- Zr5Pt2In4 [Pnnm], (201) surface: r2SCAN vacuum work function 4.1 eV
- monoclinic La2O6TiV(21-1) surface [P21/c]: r2SCAN vacuum work function 2.9 eV
- orthorhombic AlFeMn2(100) surface [Imm2]: r2SCAN vacuum work function 4.0 eV
- cubic Ca3NTe(110) surface [Pm-3m]: r2SCAN vacuum work function 2.9 eV
- monoclinic Al3Fe2Si3(011) surface [P21/c], spin-restricted: r2SCAN vacuum work function 4.5 eV
- tetragonal Sb2TbY(110) surface [P4/mmm]: r2SCAN+rVV10 vacuum work function 4.2 eV
- rhombohedral Re3Sc2V(10-17) surface [R-3m]: r2SCAN vacuum work function 3.6 eV
- tetragonal SbZr3(001) surface [I-4]: r2SCAN vacuum work function 3.5 eV
- Hf8CuAu3 [P4/mmm], (001) surface: r2SCAN vacuum work function 4.5 eV
- tetragonal AlCoPt2(111) surface [P4/mmm]: r2SCAN vacuum work function 5.0 eV
- CsCuHfTe3 [Cmcm], (011) surface: r2SCAN+rVV10 vacuum work function 4.2 eV
- C49 Ge2Ti(131) surface: r2SCAN vacuum work function 4.5 eV
- cubic GaIn3Ni4Ta4(110) surface [P-43m], spin-restricted: PBEsol vacuum work function 4.2 eV
- orthorhombic BaNi2P4(112) surface [Immm], spin-restricted: r2SCAN vacuum work function 3.9 eV
- monoclinic Ag3Hg2Sc(101) surface [C2/m]: r2SCAN vacuum work function 4.1 eV
- ScGe2 [Cmcm], (151) surface: LDA vacuum work function 3.9 eV